{"formula": "YCo3", "sg": "#166", "xc": "r2SCAN", "formation energy [eV atom⁻¹]": -0.08}
{"formula": "VOF", "sg": "P2/m", "xc": "r2SCAN+U", "valence band effective density of states Nv at 300 K [cm^-3]": 2.9e+19, "splitting between the top valence band and the next same-spin band [eV]": 0.27}
{"formula": "Na3Ba7Pd2", "sg": "#65", "xc": "r2SCAN", "position of the reflectivity dip [nm]": 490, "dip reflectivity R_dip [%]": 35}
{"formula": "Ti6PtGa5", "sg": "Immm", "xc": "r2SCAN", "⟨q_Bader⟩(Ti) [e]": 1.05, "⟨q_Bader⟩(Pt) [e]": -1.95, "⟨q_Bader⟩(Ga) [e]": -0.87}
{"formula": "PbEuI4", "sg": "C2/m", "xc": "r2SCAN+rVV10", "ΔE_hull [meV atom⁻¹]": 4, "cohesive energy per atom [eV atom⁻¹]": 3.18, "mass density [g/cm³]": 5.58, "SOC-corrected formation energy [eV atom⁻¹]": -1.235}
{"formula": "K2Pu2F7", "sg": "#65", "xc": "r2SCAN", "magnetic moment per atom [μB/atom]": 1.00}
{"formula": "CsGe", "sg": "#142", "xc": "r2SCAN", "n(Cs 5p) per atom summed over filled states": 5.9, "DOS-weighted average of E − E_VBM over occupied Cs 5p states [eV]": -9.86, "n(Ge 4s) per atom summed over filled states": 1.6, "DOS-weighted average of E − E_VBM over occupied Ge 4s states [eV]": -6.85, "n(Ge 4p) per atom summed over filled states": 3.0, "DOS-weighted average of E − E_VBM over occupied Ge 4p states [eV]": -1.42}
{"formula": "Ca10Al3Ti4Ta3Si10O50", "sg": "#2", "xc": "r2SCAN", "formation energy [eV atom⁻¹]": -3.29}